Q: What does HSE06 give for O-site N with added H close to the a-Al2O3/a-InGaZnO4 interface (2.5 Å into the amorphous InGaZnO4 from interface 1) (remark: one site in one model; includes a wider rearrangement of the stack; its depth differs with its charge; the passivant doesn't stay bonded at the defect; not checked against measurements)?
A: The binding energy (positive if bound) relative to interstitial H 4.7 Å into the amorphous InGaZnO4 (Fermi level at the VBM of amorphous InGaZnO4) is -0.26 eV and the binding energy (positive if bound) relative to interstitial H 4.7 Å into the amorphous InGaZnO4 (Fermi level at mid-gap of amorphous InGaZnO4) is -0.26 eV.